When La2In3Sn3 (space group P4mm) is calculated with r2SCAN, for the best-conducting or the mean polarisation, the lowest plasmon energy (best-conducting or mean polarization) is 12.58 eV. When Ta5Sb4 (space group I4/m, tetragonal) is calculated with r2SCAN, for the best-conducting or the mean polarisation (remark: above a zero of ε1 at 0.40 eV that is too damped to count), the lowest plasmon energy (best-conducting or mean polarization) is 19.36 eV. When Mn3Hf (space group P3m1, trigonal) is calculated with r2SCAN, for the best-conducting or the mean polarisation (remark: above a zero of ε1 at 1.52 eV that is too damped to count), the lowest plasmon energy (best-conducting or mean polarization) is 16.26 eV. We ran r2SCAN, for the best-conducting or the mean polarisation on AlMnFe2 (space group I4/mmm, tetragonal) (remark: above a zero of ε1 at 0.31 eV that is too damped to count) and found that its lowest plasmon energy (best-conducting or mean polarization) is 18.34 eV. We ran r2SCAN, for the best-conducting or the mean polarisation on Ga6IrBa (space group P4/mmm, tetragonal) and found that its lowest plasmon energy (best-conducting or mean polarization) is 12.81 eV. When Ni3Ca (space group R-3m, rhombohedral) is calculated with r2SCAN+rVV10, for the best-conducting or the mean polarisation, the lowest plasmon energy (best-conducting or mean polarization) is 9.37 eV. When pentamagnesium digallide (space group Ibam, orthorhombic) is calculated with r2SCAN, for the best-conducting or the mean polarisation (remark: above a zero of ε1 at 0.96 eV that is too damped to count), the lowest plasmon energy (best-conducting or mean polarization) is 12.50 eV. When ZrSc2N3 (space group Immm, orthorhombic) is calculated with r2SCAN, for the best-conducting or the mean polarisation, the lowest plasmon energy (best-conducting or mean polarization) is 2.04 eV. We ran r2SCAN, for the best-conducting or the mean polarisation on Nb2Ti2C3 (space group C2/m, monoclinic) (remark: above a zero of ε1 at 0.80 eV that is too damped to count) and found that its lowest plasmon energy (best-conducting or mean polarization) is 22.52 eV. We ran r2SCAN, for the best-conducting or the mean polarisation on MnP-type PtGe (space group Pnma) (remark: above a zero of ε1 at 1.42 eV that is too damped to count) and found that its lowest plasmon energy (best-conducting or mean polarization) is 19.13 eV. We ran r2SCAN, for the best-conducting or the mean polarisation on Co2ZrHf2Si3 (space group Cmcm, orthorhombic) (remark: above a zero of ε1 at 0.65 eV that is too damped to count) and found that its lowest plasmon energy (best-conducting or mean polarization) is 19.07 eV. We ran r2SCAN, for the best-conducting or the mean polarisation on Sn3Au8Sr3 (space group Pnnm, orthorhombic) (remark: above a zero of ε1 at 1.18 eV that is too damped to count) and found that its lowest plasmon energy (best-conducting or mean polarization) is 11.29 eV. We ran r2SCAN, for the best-conducting or the mean polarisation on Ti4Zn2O (space group Fd-3m) (remark: above a zero of ε1 at 0.50 eV that is too damped to count) and found that its lowest plasmon energy (best-conducting or mean polarization) is 15.63 eV. We ran r2SCAN, for the best-conducting or the mean polarisation on Hf3SrN4 (space group R-3m, rhombohedral) and found that its lowest plasmon energy (best-conducting or mean polarization) is 2.35 eV. When Zn4Ni4Sr3 (space group Immm, orthorhombic) is calculated with r2SCAN, for the best-conducting or the mean polarisation (remark: above a zero of ε1 at 6.85 eV that is too damped to count), the lowest plasmon energy (best-conducting or mean polarization) is 10.68 eV. We ran r2SCAN+rVV10, for the best-conducting or the mean polarisation on AsTe (space group Fm-3m, cubic) and found that its lowest plasmon energy (best-conducting or mean polarization) is 5.93 eV.